First-principles data

crystal  symmetry  case  functional  remark  result
Mg6STe5  P3m1  -  PET-MAD-S 1.6 (machine-learned potential)  -  modulus of rigidity (Hill average) 10.86 GPa; VRH Young's modulus 29.67 GPa; elastic stiffness coefficient c11 53.09 GPa; elastic stiffness coefficient c12 30.33 GPa; elastic stiffness coefficient c13 25.93 GPa; elastic stiffness coefficient c33 63.11 GPa
LuSiO  R-3m  -  LDA  -  electron effective mass m* 0.67 m_e
Sc2InGaO6  R3  ordered, space group R3, 33% unlike pairs  LDA  doubtful: it includes the strain energy of another functional's geometry  relative energy vs. the R-3 ordering with 67% heteroatomic pairs -6.399 meV atom⁻¹
Rb2TlPO4  Imm2  on the lattice of K2TlPO4  RS-DDH  -  calculated direct gap Eg,dir 6.477 eV; optical transition energy (median) 13.05 eV
Li2Ge2S3  C2/m  -  HSE06  -  atomic volume 21 Å3/atom
Hf3NbO8  Cmmm  +2% [001] uniaxial strain  PBEsol  doubtful: a missing or small moment may come from starting with too little spin, or none  calculated energy band gap 0.0 eV
HgSnBi2  Pm-3m  -  HSE06  doubtful: it includes the strain energy of another functional's geometry  relative energy E_rel (reference: Fm-3m ordering) 3.298 meV atom⁻¹
Co2Cu3Al4  Pmmm  -  PBEsol+DMFT  -  long-time d-shell moment in the paramagnet (maximum over sites) 1.204 Bohr magnetons; largest unscreened (instantaneous) d-shell local moment 1.685 Bohr magnetons; quasi-particle mass in units of the bare band mass 3.336
Y2ScGaN4  Fmmm  -  HSE06  -  relative energy E_rel (reference: Pmm2 ordering) 5.725 meV atom⁻¹
LaMnSb2  P4/nmm  -  LAK  -  calculated energy band gap 0.0 eV
SrNi3B  Imma  -  r2SCAN  -  compression modulus 106 GPa
Sr2SI2  R-3m  -  PBEsol+D3(BJ)  -  elastic stiffness coefficient c13 15.57 GPa; elastic stiffness coefficient c33 38.58 GPa; elastic stiffness coefficient c44 13.05 GPa; Hill-averaged Poisson ratio 0.262
CrSb3Se6S2  C2/m  -  HSE06  -  highest spin magnetic moment among all atomic sites 2.973 Bohr magnetons
BaPbTiNbO6  I4/mmm  under 1.5 GPa  HSE06  -  calculated energy band gap 0.0 eV
Y2Ag2ZrSnS8  C2/m  -  HSE06  -  atomic volume 24 Å3/atom
VSnO4  Pmc2_1  -  r2SCAN-L  -  calculated energy band gap 0.4 eV
wolframite indium tantalate  P2/c  -1% [100] uniaxial strain  LAK  -  electron effective mass m* 1.11 m_e
ZnAs2Te  R3m  -  rev-vdW-DF2  -  ρ_calc 5.593 g/cc; average distance from each atom to its closest neighbor 2.544 Å; lattice parameter a 4.040 Å; c 21.60 Å; avg. 1NN shell distance (As site) 2.596 Å
MgCd2Zn3Te6  Pmm2  -  HSE06  -  formation energy per atom -0.7 eV atom⁻¹
Ca3YTe4  Cmmm  -  r2SCAN  -  θD from the mean sound velocity 256.8 K
IrRhZnAl  P-43m  -  r2SCAN  -  ρ_calc 12.07 g/cc; average distance from each atom to its closest neighbor 2.574 Å; lattice parameter a 5.974 Å
Fe2Rh3Pt2  C2/m  -  HSE06  not the ground state  magnetization M 1.6 Bohr magnetons per atom
V6SnPb  Pm-3  -  HSE06  without LO-TO splitting  highest Γ-point phonon frequency 265 cm-1
Sn2S3Se  C2/m  -1% (001) biaxial strain  rev-vdW-DF2  -  directionally averaged hole effective mass (harmonic mean) 0.599 m_e; strain energy 1.260 meV atom⁻¹; average in-plane stress (σxx + σyy)/2 (tensile > 0) -0.783 GPa